Calculated properties

compound & symmetry & case & theory & remark & result \\
\hline
clean Cu(111) surface & - & C atom (bonded to 3 H and N; one of 6 alike) of intact adsorbed SiMe(NMe2)3, coverage 1.14 per nm² & r²SCAN ΔSCF on r²SCAN+rVV10 geometries & not checked against measurements; the hole is probably overscreened in this small cell & core-level C 1s binding-energy shift (relative to C bonded to 3 H and N in gaseous SiMe(NMe2)3, after adding the adsorbate-free surface's work function) -0.32 eV; final-state (screening) part of the C 1s shift (relative to C bonded to 3 H and N in gaseous SiMe(NMe2)3, after adding the adsorbate-free surface's work function) -2.18 eV \\
the reaction CH2C(CH)N* → CH2CCH* + N* on Al/Cu-terminated θ-CuAl2(101) & - & - & harmonic transition-state theory on r²SCAN+rVV10//rev-vdW-DF2 & the same calculation in rev-vdW-DF2 missed its lab check on barriers; the surface itself rearranges & decadic logarithm of the forward rate coefficient in s⁻¹ at 200 °C 3.6; decadic logarithm of the forward rate coefficient in s⁻¹ at 300 °C 5.5; decadic logarithm of the forward rate coefficient in s⁻¹ at 400 °C 6.8; lg(k$_{rev}$/s⁻¹) at 300 °C, site-normalised, unit coverages 4.7 \\
amorphous In-Ga-Zn-O (In:Ga:Zn = 2:3:1) & - & Zn atom (bonded to 5 O at 1.94 to 2.18 Å), defect-free, quenched sample 4 & HSE06 on r²SCAN geometries & such values missed their lab check; a learned potential made the glass; the sign means little, as η is near 1 & zinc-67 quadrupolar coupling C_Q -14.7 MHz \\
zinc-blende ZnS & F-43m & Pb on Zn's site, net spin 1 μB at charge +1 and 0 μB at charge 0 & DFT-HSE06 & such values missed their lab check & E$_{rel}$ (q = +1, from the q = 0 geometry) 0.41 eV; dimensionless Huang–Rhys coupling constant S for the defect relaxing in charge state +1 from its charge 0 geometry 13; accepting-mode phonon energy ħΩ for charge state +1, along the +1/0 configuration coordinate 30 meV; E$_{rel}$ (q = 0, from the q = +1 geometry) 0.46 eV; dimensionless Huang–Rhys coupling constant S for the defect relaxing in charge state 0 from its charge +1 geometry 14; accepting-mode phonon energy ħΩ for charge state 0, along the +1/0 configuration coordinate 31 meV \\
zinc-blende indium phosphide & - & Rh$_{\mathrm{In}}$, net spin 1 μB at charge +1 and 2 μB at charge 0 & DFT-HSE06 & the spin is unsure & ΔQ (+1/0) 2.56 amu^½ Å; peak atomic displacement for the +1/0 charge-state pair 0.13 Å \\
amorphous In-Ga-Zn-O (In:Ga:Zn = 3:1:1) & - & In atom (neighbours O at 2.14, 2.17, 2.25, 2.25 and 2.28 Å; H at 1.84 Å; nearest metal Ga at 3.02 Å; 1.84 Å from the defect) at an O vacancy holding two H (charge +2; as one H on metal and a hydroxyl; the missing O was bonded to 4 In; nearest metals In at 2.1 Å, In at 2.5 Å, In at 2.6 Å, In at 3.1 Å and In at 3.7 Å) & LAK on r²SCAN geometries & such values missed their lab check, which had only other elements; a learned potential made the glass & C_Q(¹¹⁵In) -189 MHz; electric field gradient asymmetry parameter 0.36 \\
hexagonal lanthana & - & Sn$_{\mathrm{La}}$, net spin 1 μB at charge 0 and 0 μB at charge -1 & DFT-HSE06 & one charge is never the lowest (negative U); the host also self-traps holes; such energies were too low in their lab check & vertical photoluminescence energy for hole capture at charge -1 1.39 eV; vertical absorption energy for exciting a valence band electron to the defect at charge 0 3.93 eV \\
hydroxylated monoclinic ZrO2(001), with 7.5 bridging OH per nm², after adsorbing 0.9 HF per nm² & - & removal of one surface atom as H2O(g), 1.07 nm² cell & RPBE//r²SCAN+rVV10 & not checked against measurements; an upper bound & minimum removal energy over the sites sampled, any ligands coming from the surface 0.78 eV \\
the gas-phase protolysis BCl3 + CH3SH → BCl2SCH3 + HCl & - & - & PW6B95-D3(BJ)//ωB97X-D3(BJ) & - & reaction enthalpy ΔH$_r$ (298 K) -5.6 kJ/mol \\
beta-gallium(III) oxide & - & H$_{\mathrm{i}}$-O$_{\mathrm{i}}$ associate, net spin 1 μB at charge 0 and 0 μB at charge -1, in a metastable form at charge -1 & HISS & one charge is never the lowest (negative U); this method missed its lab check & E(0/−1) - E$_{VBM}$ 3.07 eV; E$_{CBM}$ - E(0/−1) 2.32 eV \\
KNbO$_3$(001) thin-film capacitor (polar tetragonal P4mm phase) with Ru-terminated RuAl(001) electrodes at zero bias (short circuit) & - & 16 cation planes thick, ending in NbO2 below and KO above, CsCl-type RuAl strained to fit the film, abrupt single-domain model, polarized away from the top interface & TASK on r²SCAN+rVV10 geometries & not checked against measurements; the electrode is strained by up to 5.8%; sensitive to the k-mesh; carriers spilled into the film in r2SCAN+rVV10, so barriers and fields reflect a pinned band edge, not the interface & E$_z$ in the film (+z along the out-of-plane polarization) -2.0 MV/cm \\
zinc-blende gallium arsenide & - & B$_{\mathrm{Ga}}$-Sn$_{\mathrm{Ga}}$ associate, charge +1, Cs symmetry, local vibrational mode: the 3rd highest of 3 & DFT-r2SCAN & - & isotopic shift Δν in the harmonic approximation (¹⁰B relative to ¹¹B at the B atom of the defect) 22.1 cm-1 \\